crystal  space group  system  theory  remark  result
otherwise H-covered diamond(110) surface  -  reaction NH2* → NH* + H* (decomposition of an adsorbed fragment; the group's H moves to a surface C atom that is bonded to its site) at two bonded surface atoms (C-NH2 and bare C), periodic cell with a 1.07 nm² cross section  r2SCAN+rVV10  its k-points omit Γ, so the gap may be too wide  calculated E_gap (thin slab, incl. surface states, before reaction) 2.22 eV; calculated electronic gap of the thin slab model with its surface states in the TS structure 1.40 eV; calculated band gap of the thin slab with adsorbed products (surface states included) 1.44 eV
α-quartz SiO2  P3221  interstitial Ir, charge 0, spin 1/2, about C1 symmetry  DD-PBE0 on HSE06 geometries  -  total net spin on iridium atoms 0.91 electrons; total net spin on oxygen atoms 0.11 electrons; total net spin on silicon atoms -0.02 electrons
H at an interstitial site in amorphous In-Ti oxide (In:Ti = 5:1 at. ratio)  -  total charge -1, r(H–In)₁ = 1.86 Å, r(H–In)₂ = 2.08 Å, r(H···O) = 2.44 Å to the nearest O  DFT-r2SCAN  a learned potential made the glass; this method's wavenumbers just missed their lab check  highest harmonic wavenumber of H 1478 cm-1; Bader charge of H -0.48 e
amorphous Ga-Zn oxide (Ga:Zn = 5:1)  -  Ga atom (bonded to 5 O; 2.42 Å from the defect) at interstitial H (charge -1; as a hydroxyl; nearest metals Ga at 2.4 Å, Ga at 2.6 Å, Ga at 2.7 Å, Zn at 3.0 Å and Ga at 3.2 Å)  DFT-r2SCAN  not checked against measurements; a learned potential made the glass; metals trap two of the electrons; without the cell's charged background, about 0.2 eV higher per unit of positive charge; with the core hole its sign may differ  initial-state chemical shift of the Ga 1s binding energy from its mean in the defect-free film -0.10 eV; defect-induced initial-state shift in the Ga 1s binding energy of the same atom -0.41 eV
a free-standing (100) film of 6 cation layers cut from non-polar orthorhombic (Pbcn) Hf0.5Zr0.5O2  -  indexed on a 4.9 × 5.7 × 5.2 Å cell, Hf and Zr in alternate planes, with 1 H2O taken up on each face per 30 Å² cell  HSE06 on r2SCAN+rVV10 geometries  the same calculation in r2SCAN+rVV10 missed its lab check; the bare film is only metastable  E_ads per H2O on the clean slab (negative if exothermic) -1.790 eV
diamond-cubic Ge  Fd-3m, #227  Ni at a substitutional site, uncharged  DFT-PBEsol  rough, as its electronic state depends on the k-points; the host's gap nearly or wholly closes in this functional; rough, as an atom is too loosely held to be harmonic; the force constants are rough  Ni self-force constant along the softest principal axis 9.8 eV/Å²; on-site force constant of Ni along the intermediate principal axis 9.8 eV/Å²; Ni self-force constant along the stiffest principal axis 14.4 eV/Å²
amorphous In-Ga-Zn-O (In:Ga:Zn = 2:1:1)  -  In atom (bonded to 5 O; 3.98 Å from the defect) at an O vacancy (charge 0; the missing O was bonded to 1 In, 2 Ga and 1 Zn; nearest metals Ga at 1.6 Å, Ga at 1.6 Å, In at 2.2 Å, Zn at 2.4 Å and In at 3.7 Å)  DFT-r2SCAN  such values missed their lab check, which had only other elements; a learned potential made the glass  ¹¹⁵In nuclear quadrupole coupling constant (C_Q) -215 MHz; EFG asymmetry parameter η 0.39
ZnInGaO4  R3m, #160  Br at the O position, ordered cell, site: O (nearest neighbors 1 Ga, 3 Zn), charge state: +1, carrier scattering excluded, directional avg.  PBEsol (partly with r2SCAN force constants) + T-matrix and Boltzmann transport  the same calculation in r2SCAN missed its lab check on dopants that give free carriers; the defect's scattering is probably a little low; the real, disordered material conducts heat much less well  defect concentration for a 10% reduction in lattice thermal conductivity at 300 K 2.5e+19 per cm³; defect concentration for a 50% reduction in lattice thermal conductivity at 300 K 8.1e+20 per cm³